[r2SCAN] monoclinic K4U3TiN8 (space group C2): average Bader volume of K = 19.0 Å³, average Bader volume of U = 16.5 Å³, average Bader volume of Ti = 9.2 Å³, average Bader volume of N = 15.9 Å³
[r2SCAN with spin–orbit coupling] tetragonal V2CrZn (space group P4/mmm): μ_orb of V (spins ∥ c) = -0.011 μ_B, orbital contribution to the V magnetic moment with spins oriented along the a axis = -0.010 μ_B
[r2SCAN+rVV10 shifted to the HSE06 gap] C12H13N3O5 (space group P-1): index of refraction at 40° to the b-axis for a wavelength of 589 nm = 1.52, index of refraction at 589 nm for light polarized 53° from the c-axis = 1.90, index of refraction at 589 nm for light polarized 37° from the c-axis = 2.09
[r2SCAN+rVV10] trigonal KGaPaBr6 (space group P-31c): per-atom electron population of the occupied Pa(5f) states = 1.8, centre of gravity of the occupied Pa 5f states with respect to the top of the valence band = -1.26 eV, per-atom electron population of the occupied Br(4p) states = 5.3, centre of gravity of the occupied Br 4p states with respect to the top of the valence band = -3.43 eV
[r2SCAN with spin–orbit coupling] tetragonal Ag6SiO4(SO4) (space group I4_1/amd): band gap E_g including spin-orbit coupling (r2SCAN) = 0.09 eV
[r2SCAN] orthorhombic Ru3PdAl4 (space group Pmmm): average Bader volume of Ru = 22.2 Å³, average Bader volume of Pd = 19.9 Å³, average Bader volume of Al = 5.2 Å³
[r2SCAN] trigonal Ni3AlSi2 (space group P-3m1): formation energy from the elements = -0.5 eV atom⁻¹
[r2SCAN] hexagonal HfTa2AlC2 (space group P6_3/mmc): density of states at the Fermi level = 0.25 per eV per atom